DFT results

Ba8Y4CuW3O24 (I4/mmm); r²SCAN+U; energy above the convex hull: 19 meV atom⁻¹; density ρ: 6.80 g cm⁻³
CaMg7Si8O24 (P1); HSE; calculated band-gap energy: 6.72 eV
BaCu2In (R-3m); r²SCAN; incompressibility: 49 GPa
CaMgSe2 (P4/mmm); r²SCAN; CBM effective mass: 0.31 m0
Sr2PdPtSn4 (Amm2); r²SCAN; shortest Pt–Sn bond length: 2.77 Å; shortest Pd–Sn bond length: 2.78 Å; shortest Sr–Pd bond length: 3.25 Å; shortest Sr–Pt bond length: 3.25 Å
PdPtSn4 (P4/mmm); r²SCAN; ΔE_f: -0.39 eV/atom
C5H13N3O5 (P21); r²SCAN+rVV10 shifted to the HSE06 gap; E_onset (direct absorption, α = 1/μm): 5.97 eV; calculated absorption onset relative to the band gap: 0.43 eV; E_onset (direct absorption, α = 10/μm): 6.92 eV; α_direct at λ = 589 nm: 0.00 per μm; η_max of an ideal 0.5 μm thick solar cell (direct transitions only): 0.0 %
Ca3BiMn4O12 (Pm); r²SCAN+U; incompressibility: 179 GPa
FrNiCoF6 (Imma); r²SCAN+U; shortest Co–F bond length: 1.90 Å; shortest Ni–F bond length: 1.97 Å; shortest Fr–F bond length: 3.09 Å
Cs3Ag2MnBr9 (P-3m1); HSE; calculated band-gap energy: 0.00 eV
Sr2GaAl (P2_1/m); r²SCAN; reflectance at 450 nm: 42 %; reflectance at 550 nm: 45 %; reflectance at 633 nm: 45 %; reflectance at 650 nm: 45 %
Sc6PdSb2 (P-62m); r²SCAN; scandium 3d occupation number per atom: 1.9; DOS-weighted average of E − E_F over occupied Sc 3d states: -1.68 eV; palladium 4d occupation number per atom: 9.2; DOS-weighted average of E − E_F over occupied Pd 4d states: -3.85 eV; antimony 5s occupation number per atom: 1.6; DOS-weighted average of E − E_F over occupied Sb 5s states: -10.18 eV